Computed values

## Ni3Co [R-3m]
OFR2 results
remark: doubtful: it includes the strain energy of another functional's geometry
formation energy from the elements: 0.0 eV atom⁻¹

## ordered Cs0.5Na0.5InSi [P4mm]
r²SCAN+SOC results
formation energy from the elements: 0.0 eV atom⁻¹

## Pt6InGe [P4/mmm]
HSE results
formation energy from the elements: -0.5 eV atom⁻¹

## Rb2HfCl6 [R-3]
AM05 results
remark: doubtful: it includes the strain energy of another functional's geometry
formation energy from the elements: -1.9 eV atom⁻¹

## zinc blende ZnSe [F-43m]
LDA results
formation energy from the elements: -0.7 eV atom⁻¹
measured: formation enthalpy = -163 kJ/mol (298 K)

## SrPt3P [P4mm]
LDA results
formation energy from the elements: -0.9 eV atom⁻¹

## SnCdPb2Se4 [P2/m]
PET-OMAD-S (machine-learned potential) results
formation energy from the elements: -0.5 eV atom⁻¹

## CuTi2C [P63/mmc]
SevenNet-l3i5 (machine-learned potential) results
formation energy from the elements: -0.6 eV atom⁻¹

## RbCs2Br3 [P-3m1]
LDA results
formation energy from the elements: -2.2 eV atom⁻¹

## SnCaSeTe [Pmm2]
OFR2 results
formation energy from the elements: -1.1 eV atom⁻¹

## NbCu2 [P6/mmm]
r²SCAN+rVV10 results
formation energy from the elements: 0.0 eV atom⁻¹

## GaCs4Br5 [I4]
rev-vdW-DF2 results
remark: doubtful: it includes the strain energy of another functional's geometry
formation energy from the elements: -1.7 eV atom⁻¹